Calculated properties

At the DFT (PBEsol) level, the Mg$_{2}$InN (11-20) surface [R-3m, No. 166] (8.0 Å film) shows a WF of 3.88 eV. At the r2SCAN meta-GGA level, silicon-site bismuth (next to 4 Si and 4 Zr) in ZrSi$_{2}$ [C2/c, No. 15] (1 in 20) shows a ΔE$_{sub}$ of 1.74 eV. At the HSE06 hybrid DFT level, tellurium-site sulfur in ordered ScTe$_{0.5}$Se$_{0.5}$ [R3m, No. 160] (1 in 7) shows an electronic DOS in a window of about ±0.4 eV centered on the Fermi energy of 0.331 states/eV per atom. At the r2SCAN+D3(BJ) level, ZrHf$_{2}$Se$_{6}$ [P-31m, No. 162] shows a computed E$_{gap}$ of 0.74 eV. At the vdW-DF-cx level, As substituting for Ge in Ca3PdAl3Ge2 [P31m] (1 in 6) shows an electronic DOS in a window of about ±0.4 eV centered on the Fermi energy of 0.318 states/eV per atom. According to r2SCAN meta-GGA, nickel-site manganese in CoNi$_{2}$Sn$_{4}$ [R-3m, No. 166] (1 in 8) (remark: doubtful) has a ΔE$_{sub}$ of 0.28 eV. According to r2SCAN meta-GGA, the (11-20) surface of Mg3La2Zn3 [R3m] (12.5 Å film) has a mean nearest-neighbour (NN) spacing of 2.994 Å, a separation of the film's two opposite outermost atomic planes of 11.87 Å and a minimum atomic pair distance r$_{min}$ of 2.926 Å. At the EAM (force field) level, the (010) surface of TaW3Mo4 [Immm] (8.9 Å film) shows a specific surface energy of 2.33 J/m2. At the DFT (PBEsol) level, the Ta$_{2}$NbAsP$_{2}$ (010) surface [Amm2, No. 38] (14.9 Å film) shows a specific surface energy of 2.86 J/m2. According to HSE06 hybrid DFT, CsInBr$_{2}$ [C2/c, No. 15] has a computed min. direct gap of 2.967 eV. According to DFT (PBEsol), HfTiNi2 [R-3m] has a mean atomic volume of 14.7 Å^3/atom. At the HSE06 hybrid DFT level, the YSc$_{4}$ (110) surface [I4/m, No. 87] (15.5 Å film) shows a WF of 3.10 eV.